Calculated properties

ThO2 [Pnma] by r²SCAN → static dielectric constant 36; vs experiment: ThO2 (phase not stated): static permittivity = 18.9 (ceramic, at 1 MHz)
Sr4As2O [I4/mmm] by r²SCAN → static dielectric constant 36
CsLaS2 [R-3m] by r2SCAN+rVV10 → static dielectric constant 12
Ba4O3(O2) [I4mm] by r²SCAN → static dielectric constant 23
SbAsO4 [P2_1/m] by r2SCAN+rVV10 → static dielectric constant 16
LiHg2InTe4 [I-42m] by r2SCAN+rVV10 → static dielectric constant 16
LiBaVO4 [I-4] by r²SCAN → static dielectric constant 8
NaBaPtH5 [Imm2] by r²SCAN → static dielectric constant 10
AuSiP [P6_3mc] by r2SCAN+rVV10 → static dielectric constant 13
monoclinic AgSCN by r²SCAN → static dielectric constant 11
SrBr2 [Pca21] by r²SCAN → static dielectric constant 8
Ca5In2Sb6 [Pbam] by r²SCAN → static dielectric constant 20
KNb(BO3)2 [R-3c] by r2SCAN+rVV10 → static dielectric constant 11
PbBiO2Br [P4/mmm] by r²SCAN → static dielectric constant 29
CsTlBi2S4 [Pm] by r2SCAN+rVV10 → static dielectric constant 45
TlCaF3 [R-3] by HSE → static dielectric constant 8